Computed values

Crystal & Space group & Case & Functional & E_rel (reference: Pm ordering, 36% unlike pairs) [meV per atom] \\
\hline
Ga₈Te₅Se₃ & No. 6 & Pm configuration, 19% heteroatomic pairs & r²SCAN+D3(BJ) & 0.155 \\